{"compound": "CsCl-type LaHg", "space_group": "Pm-3m", "system": "Sc substituting for La, 1 in 16", "method": "rSCAN", "remark": "doubtful", "density of states within about 0.4 eV of the Fermi level [states/eV per atom]": 1.065}
{"compound": "Ni2Th", "space_group": "Fd-3m", "system": "neutral thorium vacancy defect, Th-rich limit, 24-atom supercell", "method": "r2SCAN", "defect formation energy [eV]": -1.47}
{"compound": "Ba2O6PbZr", "space_group": "I4/m", "method": "LDA", "remark": "doubtful: it includes the strain energy of another functional's geometry", "energy of formation [eV/atom]": -2.84}
{"compound": "(001)-oriented face-centered cubic gold surface", "system": "d_slab = 12.5 Å", "method": "PBE", "density of states within about 0.2 eV of the Fermi level [states/eV per atom]": 0.326}
{"compound": "(010)-oriented AlGaNP surface", "space_group": "Cm", "system": "d_slab = 7.0 Å", "method": "HSE06@PBE", "electron affinity [eV]": 3.53}
{"compound": "Cd3SSeTe2Zn", "space_group": "Cm", "method": "r2SCAN", "calculated band gap [eV]": 0.98}
{"compound": "CuNi", "space_group": "P-6m2", "method": "PBEsol", "remark": "doubtful", "net moment [μB/atom]": 0.08}
{"compound": "Ti3SnSi4S16", "space_group": "I-4m2", "method": "PET-MAD-S 1.6+D3(BJ) (machine-learned potential)", "highest zone-centre vibration of the computed cell [cm⁻¹]": 597.1}